First-principles data

## MgZr3Pt2PdAl2 in No. 8
HSE06 results
density of states within about 0.4 eV of the Fermi energy: 0.421 states/eV per atom

## Sc4BBr3Cl2 in No. 2, I(Br) (site 1 of 2), 1 in every 9 substituted
r2SCAN results
density of states within about 0.4 eV of the Fermi energy: 0.379 states/eV per atom